According to AM05, the neutral In_i defect in ordered In0.75Al0.25P0.5As0.5 (C2) (32-atom cell, from the pure elements) (remark: doubtful: it includes the strain energy of another functional's geometry) has a formation energy of 3.23 eV. According to DFT (r2SCAN), Ba2MgSn6 (P-3m1) has a formation energy of -0.47 eV/atom.